Within DFT (r2SCAN), Li substituting for Cu (next to 3 Cu and 3 Si) in Ca2Cu4SiGe (P-3m1) (1 in 16) is found to have a DOS within ~0.4 eV of EF of 0.347 states/eV per atom. rhombohedral MgHf2Rh4Zn (No. 166) was studied in TM (remark: doubtful), where its DOS within ~0.4 eV of EF equals 0.271 states/eV per atom. A tin-on-manganese substitution in L12 MnNi3 (with 25% tin) was studied in HISS, where its DOS within ~0.4 eV of EF equals 0.258 states/eV per atom, its DOS spin polarization near EF equals -12.63 %, its total magnetization of the cell equals 23.08 μB and its highest spin magnetic moment among all atomic sites equals 4.228 μB. A cadmium-on-palladium substitution in tetragonal PdTl2 (No. 140) (on 1 of 8 sublattice sites) was studied in BEEF-vdW, where its DOS within ~0.4 eV of EF equals 0.441 states/eV per atom. Within hybrid DFT (HSE06), a copper-on-aluminum substitution in NiAs-type AlP (on 1 of 18 sublattice sites) is found to have a DOS within ~0.4 eV of EF of 0.165 states/eV per atom. Within DFT (r2SCAN), neutral niobium on the tantalum site in monoclinic Ta2Nb5 (No. 12) (28-atom simulation cell) is found to have a DOS within ~0.4 eV of EF of 1.302 states/eV per atom. A neutral Ge vacancy in Sc4GeAsTe2 (P2/m) (32-atom cell) was studied in r2SCAN+SOC, where its DOS within ~0.4 eV of EF equals 0.426 states/eV per atom. Within DFT (PBEsol), monoclinic Ta4ScV7 (No. 10) (long dopant–dopant distance) (remark: doubtful: the average over energy may be far from the value at the Fermi level itself, and can even change the other way) is found to have a DOS within ~0.4 eV of EF of 1.320 states/eV per atom. orthorhombic Cu2CdPbTe4 (No. 42) was studied in hybrid DFT (HSE06), where its DOS within ~0.4 eV of EF equals 0.123 states/eV per atom. A titanium-on-platinum substitution in 1T-PtTe2 (with 16.7% titanium) was studied in MGGAC, where its DOS within ~0.4 eV of EF equals 0.288 states/eV per atom, its DOS spin polarization near EF equals 31.74 %, its total magnetization of the cell equals 0.674 μB and its highest spin magnetic moment among all atomic sites equals 0.575 μB. Within DFT (r2SCAN), TaMoS2Te2 (Pm) is found to have a DOS within ~0.4 eV of EF of 0.540 states/eV per atom. Mg2TiSn (P4/mmm) was studied in r2SCAN+rVV10, where its DOS within ~0.4 eV of EF equals 0.585 states/eV per atom.